DFT results

GFN1-xTB (tight binding) predicts that ordered In0.4Ga0.6As0.8Sb0.2 [R3m] has a volume per atom of 25.9 Å3/atom.